Computed values

With LAK, we obtain for Hf2VRh (space group No. 141) a density of electronic states g(E) within roughly 0.4 eV on either side of the Fermi level of 0.896 states/eV per atom.
With LDA, we obtain for VCo2NiSi2 (space group Pmc21) (+1.6% biaxial strain in the (001) plane) a density of electronic states g(E) within roughly 0.4 eV on either side of the Fermi level of 0.982 states/eV per atom, a spin polarization near the Fermi level of 13.58 % and a maximum local spin moment of 1.026 Bohr magnetons.
Calculations on RuCoNi2Ge4 (space group No. 6) ((001) biaxial strain, ε_∥ = +3%, ε_⊥ = 0) with optB86b-vdW yield a density of electronic states g(E) within roughly 0.4 eV on either side of the Fermi level of 0.485 states/eV per atom.
Calculations on Rh2Ni3Al10 (space group No. 123) with PBEsol yield a density of electronic states g(E) within roughly 0.4 eV on either side of the Fermi level of 0.413 states/eV per atom.
With PBE+SOC, we obtain for ordered ReS1.5Se0.5 (space group No. 164) a density of electronic states g(E) within roughly 0.4 eV on either side of the Fermi level of 0.699 states/eV per atom.
Calculations on Ta2CS (space group No. 38) (+0.8% (001) biaxial strain) with PBEsol (remark: doubtful: the average over energy may be far from the value at the Fermi level itself, and can even change the other way) yield a density of electronic states g(E) within roughly 0.4 eV on either side of the Fermi level of 0.330 states/eV per atom.
Calculations on Ta2W2Se7Te (space group No. 1) (+1.6% [001] uniaxial strain) with revTPSS (remark: doubtful) yield a density of electronic states g(E) within roughly 0.4 eV on either side of the Fermi level of 0.476 states/eV per atom.
Calculations on ReO3 (space group No. 182) with PBEsol yield a density of electronic states g(E) within roughly 0.4 eV on either side of the Fermi level of 0.261 states/eV per atom and an energy relative to the Pm-3m phase of 86.86 meV per atom.
Calculations on Li2Fe2PAs (space group P4mm) (spins alternating (110) planes) with LAK yield a density of electronic states g(E) within roughly 0.4 eV on either side of the Fermi level of 0.145 states/eV per atom and a maximum local spin moment of 2.545 Bohr magnetons.
Calculations on ordered Hf0.5Ti0.5Ge (space group No. 59) with revPBE yield a density of electronic states g(E) within roughly 0.4 eV on either side of the Fermi level of 0.500 states/eV per atom.
With r2SCAN+D3(BJ), we obtain for Re2Mo2S3Te5 (space group No. 6) a density of electronic states g(E) within roughly 0.4 eV on either side of the Fermi level of 0.174 states/eV per atom.
With PBEsol, we obtain for Si8C7Ge (space group Pm) (+1.5% uniaxial strain along [010], other dimensions held) a density of electronic states g(E) within roughly 0.4 eV on either side of the Fermi level of 0.077 states/eV per atom, a strain energy of 2.925 meV per atom and an axial stress under uniaxial loading (tensile positive) of 5.466 GPa.
With r²SCAN, we obtain for TiTaNbRu9 (space group No. 99) a density of electronic states g(E) within roughly 0.4 eV on either side of the Fermi level of 1.119 states/eV per atom.
Calculations on Bi2Te (space group P-3m1) with PBE+D3(BJ) (remark: doubtful) yield a density of electronic states g(E) within roughly 0.4 eV on either side of the Fermi level of 0.514 states/eV per atom.
Calculations on PdAs2 (space group No. 205) with r²SCAN yield a density of electronic states g(E) within roughly 0.4 eV on either side of the Fermi level of 0.221 states/eV per atom.
Calculations on TaMoSe4 (space group No. 59) with PBE+D3(BJ) (remark: doubtful) yield a density of electronic states g(E) within roughly 0.4 eV on either side of the Fermi level of 0.481 states/eV per atom.
Calculations on AuAlSb4O12 (space group P2/m) with r²SCAN (remark: doubtful) yield a density of electronic states g(E) within roughly 0.4 eV on either side of the Fermi level of 0.089 states/eV per atom.
Calculations on Ge2V2Te5 (space group P3m1) with vdW-DF-C09 (remark: doubtful) yield a density of electronic states g(E) within roughly 0.4 eV on either side of the Fermi level of 0.668 states/eV per atom and a spin polarization near the Fermi level of 82.62 %.
Calculations on Ti2HfO5 (space group Cm) (-1.2% biaxial strain in the (001) plane) with r²SCAN yield a density of electronic states g(E) within roughly 0.4 eV on either side of the Fermi level of 0.306 states/eV per atom, a strain energy of 3.952 meV per atom and a ⟨σ_∥⟩ (tension positive) of -4.684 GPa.
With WC, we obtain for Sc2NbVAl4Sb4 (space group C222) a density of electronic states g(E) within roughly 0.4 eV on either side of the Fermi level of 0.543 states/eV per atom.
With PBE+D3(BJ), we obtain for Te (space group No. 12) a density of electronic states g(E) within roughly 0.4 eV on either side of the Fermi level of 0.519 states/eV per atom and an energy relative to the Pm-3m phase of 2.89 meV per atom.
Calculations on HfWO4 (space group No. 7) (+3.6% shear deformation between [001] and [010]) with r²SCAN yield a density of electronic states g(E) within roughly 0.4 eV on either side of the Fermi level of 0.319 states/eV per atom.
Calculations on CaLaAuSi3 (space group No. 38) with LDA (remark: doubtful) yield a density of electronic states g(E) within roughly 0.4 eV on either side of the Fermi level of 0.425 states/eV per atom.
With LDA, we obtain for V3WS8 (space group No. 44) a density of electronic states g(E) within roughly 0.4 eV on either side of the Fermi level of 0.569 states/eV per atom, a spin polarization near the Fermi level of -6.73 % and a maximum local spin moment of 0.444 Bohr magnetons.